formula; symmetry; system; method; remark; result; experimental value
orthorhombic Ba₂GeSe; #63; -; r2SCAN meta-GGA; -; "ρ 4.96 g cm⁻³; formation energy with respect to competing phases 36 meV per atom; cohesive energy per atom 4.14 eV per atom; electronic DOS g(E_F) 0.21 per eV per atom"; -
monoclinic Pd₁₆Si₁₅Zn; #8; -; r2SCAN meta-GGA; -; heat of formation -0.52 eV per atom; -
monoclinic Hf₃O₈Sr₂; #12; -; r2SCAN meta-GGA; -; "modulus of elasticity in shear 51 GPa; Young's modulus E 134 GPa"; -
BaSrMgWO6; F-43m; (110) surface; HSE06, as a correction to r²SCAN; about 0.5 eV less on a face of like energy; "E_vac − E_C (HSE06) 2.58 eV; HSE06 ionization potential of the most stable surface 6.99 eV"; -
monoclinic N₃UZr₂; #12; -; r2SCAN meta-GGA; -; "ρ 9.90 g cm⁻³; formation energy with respect to competing phases 35 meV per atom; cohesive energy per atom 7.01 eV per atom; electronic DOS g(E_F) 0.38 per eV per atom"; -
monoclinic NaSe₆Sn₃; #11; -; r2SCAN meta-GGA; -; "ρ 5.19 g cm⁻³; formation energy with respect to competing phases 55 meV per atom; cohesive energy per atom 3.13 eV per atom; electronic DOS g(E_F) 0.28 per eV per atom"; -
YFe3; R-3m; -; r2SCAN meta-GGA; -; average volume per atom 15.8 Å^3/atom; -
half-Heusler LiInSn; F-43m; -; r2SCAN meta-GGA; -; "ρ 5.26 g cm⁻³; formation energy with respect to competing phases -43 meV per atom; cohesive energy per atom 2.71 eV per atom"; -
orthorhombic EuInN; #63; -; r2SCAN meta-GGA; -; average volume per atom 19.1 Å^3/atom; -
monoclinic I₁₆InO₈₀Pr₁₅; #5; -; r2SCAN meta-GGA; -; heat of formation -1.50 eV per atom; -
orthorhombic MgO₄Zn₃; #31; -; r2SCAN meta-GGA; -; average volume per atom 11.8 Å^3/atom; -
(101̄7)-oriented rhombohedral N₅Sc₈ surface; #166; -; r2SCAN meta-GGA; -; γ_surf 1.65 J/m²; -
(312)-oriented monoclinic Fe₅Ni₇ surface; #12; -; r2SCAN meta-GGA; on (312); dissociative adsorption barrier of gas-phase H₂ (r2SCAN) 0 eV; -
α-Na₂O₄U; -; -; HSE06 hybrid DFT; -; calculated smallest direct band-gap energy E_g,dir 3.87 eV; -
cubic C₂N₂; #205; -; r²SCAN+rVV10; -; total magnetic moment per atom 0.00 μB per atom; -
(101̄4)-oriented rhombohedral MgOSc₂ surface; #166; -; r2SCAN meta-GGA; -; H₂ adsorption energy ΔE_ads in the molecular state from r2SCAN -0.09 eV; -
triclinic Ca₁₆NiO₃₂Si₇; #1; -; r2SCAN meta-GGA; -; total magnetic moment per atom 0.04 μB per atom; -
tetragonal Br₇Mg₂Rb₃; #139; -; r²SCAN+rVV10; -; "modulus of elasticity in shear 11 GPa; Young's modulus E 28 GPa"; -
rhombohedral Bi₂SnTe₄; #166; -; HSE06 hybrid DFT; -; calculated smallest direct band-gap energy E_g,dir 0.96 eV; -
Ca16RhSi7O32; P1; -; r2SCAN meta-GGA; -; "ρ 3.11 g cm⁻³; formation energy with respect to competing phases 37 meV per atom; cohesive energy per atom 6.06 eV per atom"; -
monoclinic Ca₂GaO₆Re; #14; -; r2SCAN meta-GGA; -; total magnetic moment per atom 0.20 μB per atom; -
chalcopyrite CuInS₂; -; -; r²SCANh; -; calculated band gap 1.09 eV; band gap 1.5 eV (chalcopyrite)
monoclinic AgCdGaSe₃; #8; -; HSE06 hybrid DFT; -; "calculated smallest direct band-gap energy E_g,dir 0.81 eV; calculated fundamental gap including spin–orbit effects 0.79 eV; ρ 5.51 g cm⁻³; formation energy with respect to competing phases 25 meV per atom"; -
sulvanite-type Cu₃Se₄V; -; -; HSE06 hybrid DFT; -; calculated band gap 1.77 eV; -